Computed values

At the LAK level, zinc tetraphosphide (P4₁2₁2, tetragonal) (remark: doubtful) shows a harmonic mean of the directional hole effective masses of 2.263 m_e.
According to DFT-PBE, TiZrSi₂O₈ (I4̄m2, tetragonal) has a harmonic mean of the directional hole effective masses of 2.266 m_e.
At the LAK level, Zn2CdWO6 (Imm2) (remark: doubtful) shows a harmonic mean of the directional hole effective masses of 1.313 m_e.
According to DFT (r2SCAN), cesium magnesium bromide (P6₃/mmc, hexagonal) (fixed CsCdBr₃ cell) has a harmonic mean of the directional hole effective masses of 1.627 m_e.
According to rev-vdW-DF2, Sn₃SiS₄Se₄ (P3̄m1, trigonal) (remark: doubtful: the gap is so narrow that the bands may be inverted) has a harmonic mean of the directional hole effective masses of 0.517 m_e.
According to GFN1-xTB (tight binding), GeSi₄ (R3m, rhombohedral) ((101̄0) biaxial strain, ε = -1%) has a harmonic mean of the directional hole effective masses of 0.277 m_e, a strain energy of 2.271 meV atom⁻¹ and an average in-plane stress (σ_xx + σ_yy)/2 (tensile > 0) of -1.644 GPa.
According to DFT-PBEsol, rhombohedral barium titanate (remark: doubtful: the result may have an error that comes from the set-up or the analysis) has a harmonic mean of the directional hole effective masses of 1.152 m_e.
According to DFT-PBEsol, Ta₃VO₁₀ (Pm, monoclinic) ((001) biaxial strain, ε = +1.5%) has a harmonic mean of the directional hole effective masses of 2.907 m_e, a strain energy of 4.659 meV atom⁻¹ and an average in-plane stress (σ_xx + σ_yy)/2 (tensile > 0) of 3.949 GPa.
At the PBE+D3+SOC level, AgCu₅I₆ (Pm, monoclinic) shows a harmonic mean of the directional hole effective masses of 0.393 m_e.
At the DFT (LDA) level, cobalt blue (CoAl₂O₄) (-3.6% [110] uniaxial strain) (remark: doubtful) shows a harmonic mean of the directional hole effective masses of 3.928 m_e.
According to DFT (LDA), cubic perovskite sodium tantalate (remark: doubtful) has a harmonic mean of the directional hole effective masses of 1.583 m_e.
According to LAK, LiSrZrNbO6 (F-43m) (remark: doubtful) has a harmonic mean of the directional hole effective masses of 1.533 m_e.